According to r2SCAN + Boltzmann transport with a constant relaxation time, YRu2Si2 (I4/mmm) (r2SCAN structure) (remark: this method missed its lab check on Hall coefficients for a constant mean free path) has an ordinary weak-field Hall coefficient at 295 K (negative if electron-like) (field along a) of 2.51 ×10⁻¹⁰ m³/C, an ordinary weak-field Hall coefficient at 295 K (negative if electron-like) (field along c) of 1.37 ×10⁻¹⁰ m³/C and an ordinary weak-field Hall coefficient at 295 K (negative if electron-like) (averaged over directions) of 2.13 ×10⁻¹⁰ m³/C.
According to PBEsol, the band of the Si-H stretch of SiH2 bonded to two Si (2 modes per cell) at the reacting site after the step Si2H6(g) → Si2H5* + H* (at the two atoms of one dimer (bare Si and bare Si)) on (2×1) reconstruction of clean Si(001) (2.4 nm² surface cell) (remark: not checked against measurements; the product may have lower forms; rough, from few k-points) has an infrared intensity (per cell, summed over both in-plane directions) of 84 km/mol.
According to RPBE//rev-vdW-DF2, the reaction MoI* + H* → Mo* + HI* on Mo/N-terminated β-Mo2N(001) (remark: only an estimate, as no saddle converged) has an activation barrier from the separately adsorbed reactants of 2.20 eV.
According to r2SCAN with HSE06 band edges, a substitutional Mo impurity at the Ta site (Mo_Ta) in B-Ta2O5 (remark: a charge may not be stable) has a lowest stable charge of -3 e.
According to PBE0-D3(BJ)//ωB97X-D3(BJ), gaseous BMe3(OH2) (name: aquatrimethylboron) (remark: not checked against measurements; the ion is at best metastable; a dipole-bound anion wouldn't show in this basis) has an adiabatic electron affinity (the anion is in loosely held pieces) of -0.57 eV.
According to r2SCAN+rVV10, a 4 ML thick WS2 film stacked as AbA-CaC-AcA-CbC (stacking written from the bottom layer up, anion sites capitalized) has a spacing between the facing atomic planes of layers 1 and 2 (from the bottom) of 3.130 Å, a spacing between the facing atomic planes of layers 2 and 3 (from the bottom) of 3.129 Å and a spacing between the facing atomic planes of layers 3 and 4 (from the bottom) of 3.130 Å.
According to PBEsol (partly with r2SCAN force constants) + T-matrix and Boltzmann transport, an interstitial As atom (As_i) in wurtzite AlN (P6_3mc) (q = -1, w/o free-carrier scattering, directional avg.) (remark: the same calculation in r2SCAN missed its lab check on dopants that give free carriers; the defect's scattering is probably a little low; rough, as an atom is too loosely held to be harmonic) has a lattice thermal conductivity at 300 K (1e17 defects/cm³) of 308 W/(m K), a lattice thermal conductivity at 300 K (1e18 defects/cm³) of 282 W/(m K), a lattice thermal conductivity at 300 K (1e19 defects/cm³) of 189 W/(m K) and a lattice thermal conductivity at 300 K (1e20 defects/cm³) of 63.9 W/(m K).
According to ωB97M-V/SMD//B3LYP-D4 with no outer waters, the aqueous conversion of [Bi(H2O2)(OH)(H2O)4]²⁺ (distorted pentagonal pyramidal, singlet, ligand bound by 1 OH, protonated at O and coordinated O) to [Bi(HO2)(H2O)7]²⁺ (dodecahedral, singlet, ligand bound by 1 O, protonated at O) (balanced by liquid water; ligand, in any protonation state: peroxide) (remark: not checked against measurements) has a standard Gibbs energy change at 25 °C of 8.9 kJ/mol.
At the scalar-relativistic r2SCAN level, an isolated pair of neutral Ti and Ga atoms (lowest electronic state found) shows a highest occupied orbital energy (0.25 Å apart) of -5.36 eV, a highest occupied orbital energy (0.3 Å apart) of -5.59 eV, a highest occupied orbital energy (0.35 Å apart) of -4.99 eV, a highest occupied orbital energy (0.4 Å apart) of -4.21 eV, a highest occupied orbital energy (0.45 Å apart) of -4.07 eV and a highest occupied orbital energy (0.5 Å apart) of -3.80 eV.
At the HSE06 on r2SCAN+rVV10 geometries level, rock salt GaN with compensating vacancies on 4.17% of the cation sites and compensating vacancies on 4.17% of the N sites (stress-free, Ga46N46 cell) (remark: not checked against measurements) shows a highest filled level relative to the wurtzite phase's (aligned at the anions) of -0.59 eV and a lowest empty level relative to the wurtzite phase's (aligned at the anions) of 0.01 eV.
At the r2SCAN+rVV10 level, ferroelectric t-BaTiO3(001) (P4mm) between (001)-oriented silver plates with no voltage across them (16 cation planes thick, ending in TiO2 below and BaO above, fcc Ag strained to fit the film, abrupt single-domain model, polarized toward the top interface, reached by spontaneous reversal from the opposite polarity, planes counted from the interface that the polarization points away from) (remark: not checked against measurements) shows a density of states at the Fermi level in cation plane 13 of 0.063 per eV per cation, a density of states at the Fermi level in cation plane 14 of 0.00087 per eV per cation, a density of states at the Fermi level in cation plane 15 of 0.053 per eV per cation and a density of states at the Fermi level in cation plane 16 of 0.019 per eV per cation.
At the CCSD(T)//ωB97X-D3(BJ) level, the gas-phase ion-pair formation e⁻ + SiMe2(NEt2) → SiMe2⁻ + NEt2⁺ (rearranged) + e⁻ (remark: not checked against measurements) shows a thermochemical threshold energy at 0 K of 7.56 eV.